r2SCAN+rVV10 run on adsorbate-free Ru (0001) facet, surface Ru atom (bonded to 9 Ru, and to Cl and Mo of the adsorbate; 0.1 Å above the adsorbate-free surface's top heavy atom) beside the adsorbed product of the step MoOCl4 → MoOCl3* + Cl*, adsorption density 0.99 nm⁻² (remark: the product may have lower forms) finished: shortest Ru-Ru bond distance = 2.62 Å, d_max(Ru–Ru) = 2.84 Å, bond length between surface Ru and adsorbate Cl = 2.43 Å, bond length between surface Ru and adsorbate Mo = 2.78 Å